Simulation summary

* InGaZnO4 with an amorphous structure, In atom (bonded to 5 O; 3.80 Å from the defect) at interstitial H (charge -1; as H on metal; nearest metals Zn at 1.7 Å, Ga at 1.7 Å, Ga at 3.1 Å, In at 3.4 Å and In at 3.4 Å): HSE06 on r²SCAN geometries (remark: such values missed their lab check, which had only other elements; a learned potential made the glass; usually not the lowest form at this charge; includes a lasting rearrangement of the glass) quadrupole coupling C_Q of ¹¹⁵In -164 MHz